{"compound": "ilmenite-type CuVO3", "space_group": "R-3", "system": "gap: HSE06, wavelength: 240, period: 100, width: 30, height: 150", "method": "Meep, on r2SCAN+U with the gap of HSE06", "wire-grid extinction ratio at 240 nm [dB]": 39.4, "wire-grid transmittance at 240 nm [%]": 41}